Within HSE06 on r²SCAN geometries, an O atom (bonded to 2 In and 1 Zn; 2.95 Å from the defect) at an O vacancy (charge 0; the missing O was bonded to 1 In, 1 Ga and 2 Zn; nearest metals Ga at 1.6 Å, Zn at 1.8 Å, In at 2.2 Å, Zn at 2.6 Å and Ga at 3.5 Å) in low-density a-InGaZnO4 (ρ = 5.53 g/cm³) (remark: such values missed their lab check; a learned potential made the glass) is found to have a C_Q (e²qQ/h) of ¹⁷O of 5.36 MHz.